First-principles data

With HSE, we obtain for In2AlGaS4 [I-42m] a modulus of rigidity (Hill average) of 25.93 GPa, a VRH Young's modulus of 63.15 GPa, a c11 of 67.53 GPa, a c12 of 21.91 GPa, a c13 of 10.62 GPa and a c33 of 120.2 GPa.
With GGA-PBEsol, we obtain for CdMnSe2 [Pmm2] (remark: not the ground state) a modulus of rigidity (Hill average) of 13.82 GPa, a VRH Young's modulus of 38.23 GPa, a largest local spin magnetic moment μ_spin of 4.354 Bohr magnetons, a polycrystalline Poisson's ratio ν (Hill average) of 0.383, a polycrystalline P-wave velocity of 3.767 km/s and a polycrystalline shear wave velocity of 1.639 km/s.
With MACE-MPA-0 (machine-learned potential), we obtain for Ru2IrSi3 [P4/mmm] a modulus of rigidity (Hill average) of 83.12 GPa, a VRH Young's modulus of 228.5 GPa, a c11 of 445.2 GPa, a c12 of 227.5 GPa, a c13 of 225.4 GPa and a c33 of 485.7 GPa.
Calculations on Sr3STe2 [P-3m1] with GGA-PBEsol yield a modulus of rigidity (Hill average) of 24.96 GPa, a VRH Young's modulus of 62.08 GPa, a c11 of 70.55 GPa, a c12 of 21.78 GPa and a c13 of 28.56 GPa.
With PET-OMat-S (machine-learned potential), we obtain for MoAg3 [Pmmm] a modulus of rigidity (Hill average) of 45.19 GPa, a VRH Young's modulus of 120.0 GPa, a polycrystalline Poisson's ratio ν (Hill average) of 0.328, a polycrystalline P-wave velocity of 4.167 km/s, a polycrystalline shear wave velocity of 2.110 km/s and an elastic Debye temperature θD of 273.0 K.
With PET-OMat-S (machine-learned potential), we obtain for PdNiB2 [Pmn21] a modulus of rigidity (Hill average) of 60.36 GPa, a VRH Young's modulus of 165.7 GPa, a polycrystalline Poisson's ratio ν (Hill average) of 0.372, a polycrystalline P-wave velocity of 5.982 km/s, a polycrystalline shear wave velocity of 2.696 km/s and an elastic Debye temperature θD of 429.9 K.
Calculations on Au4Pd3 [I4/mmm] with SevenNet-l3i5 (machine-learned potential) yield a modulus of rigidity (Hill average) of 27.67 GPa, a VRH Young's modulus of 77.61 GPa, a c11 of 175.7 GPa, a c12 of 94.53 GPa, a c13 of 125.6 GPa and a c33 of 154.6 GPa.
Calculations on Ta6AlGa [Pm-3] with MACE-MPA-0 (machine-learned potential) yield a modulus of rigidity (Hill average) of 75.26 GPa, a VRH Young's modulus of 190.0 GPa, a c11 of 258.0 GPa, a c12 of 70.98 GPa, a c44 of 65.07 GPa and a polycrystalline Poisson's ratio ν (Hill average) of 0.262.